interstitial C near the interface of SiO2 on the polar faces of 4H-SiC, 0.5 Å into the 4H-SiC from interface 1, the Si face, (0001), of 4H-SiC against SiO2, bonded to 2 C + 1 Si at charge +2, bonded to 1 C + 3 Si at charge -2 by TASK (remark: one site in one model; shallow levels aren't counted; a lower state of another sort isn't counted) -> equilibrium charge state for EF = E_VBM of 4H-SiC 2 e, q at EF = E_CBM (4H-SiC) -1 e
near-interface O vacancy in Al2O3/4H-SiC(0001), interface 1, 4H-SiC (0001) (Si face)/amorphous Al2O3, d = 4.8 Å into the Al2O3, site bonded to 4 Al atoms by DFT (r2SCAN) (remark: one site in one model; shallow levels aren't counted; a lower structure may be missing) -> equilibrium charge state for EF = E_VBM of 4H-SiC 2 e, q at EF = E_CBM (4H-SiC) 0.00 e